Computed values

* Ni₂AgCuIn₂ (P3m1), (11-20) surface, 8.7-Å-thick slab: LDA work function 4.52 eV
* Cu₂InSe₂S (Cc), (010) surface, 5.9-Å-thick slab: HSE06 work function 6.02 eV
* CrMnAl2 (P4mm), (110) surface, 10.2 Å film: HSE06 work function 4.66 eV
* Mg₃CuAl₃Ge₂ (P-62m), (10-10) surface, 11.6-Å-thick slab: r2SCAN work function 3.88 eV
* TiTaO₄ (P2/c), (001) surface, 7.5-Å-thick slab: r2SCAN work function 3.83 eV
* ZrTiSe₄ (C2/m), free-standing 2D crystal, 2L: rVV10 work function 5.50 eV
* Hf₆PtSe₂ (P-62m), (10-10) surface, 6.4-Å-thick slab: r2SCAN+SOC work function 3.81 eV
* Mg₄PtPdGe₂, thin film exposing the (11-20) face, ~9 Å thick: MGGAC (remark: doubtful) work function 4.21 eV
* Ca₃YZr₂N₆, thin film exposing the (010) face, ~10 Å thick ({11-20} of the parent hexagonal lattice), outermost Ca replaced by Mg: r2SCAN work function 4.72 eV
* Sr2CaZn9 (C2/m), (100) surface, 9.0 Å film: r2SCAN work function 2.94 eV
* Ru₅Pt₄ (I4/mmm), (110) surface, 11.5-Å-thick slab: HSE06 work function 5.16 eV
* Ag₅Cu (P-3m1), (11-20) surface, 8.5-Å-thick slab: PBEsol (remark: doubtful) work function 4.33 eV
* HfPdNi (I4mm), (110) surface, 11.6 Å film: mBEEF work function 4.15 eV
* Cu₂SnTe₃ (Imm2), (010) surface, 12.9-Å-thick slab: WC work function 4.44 eV
* Ti₂NiAs (P2₁/m), (001) surface, 13.1-Å-thick slab: r2SCAN+rVV10 work function 3.41 eV
* Sc₄Rh₂Ga (R-3m), (0001) surface, 7.3-Å-thick slab: HISS (remark: doubtful) work function 2.84 eV
* Y₃RhPd₂Sn₃ (P-62m), (10-10) surface, 13.0-Å-thick slab: mBEEF work function 3.25 eV
* Sr₃IrN₃ (P6₃/m), (0001) surface, 7.9-Å-thick slab: HSE06 work function 2.93 eV
* InAsS₃, arsenic-site titanium in a sheet, on 1 of 4 sublattice sites: PBEsol (remark: doubtful) work function 5.15 eV
* LaGa2Al4 (Cmmm), (100) surface, 6.3 Å film: LDA work function 4.06 eV
* HT-TiPtGe (Pnma), (001) surface, 15.0-Å-thick slab: r2SCAN work function 4.45 eV
* FeB-type LaSi (Pnma), (001) surface, 9.0-Å-thick slab: r2SCAN work function 3.23 eV
* Zr₄SnC₂Sb (P-6m2), (11-20) surface, 5.1-Å-thick slab: r2SCAN work function 3.53 eV
* Hf₂TaSe₆, free-standing 2D crystal: LDA work function 5.15 eV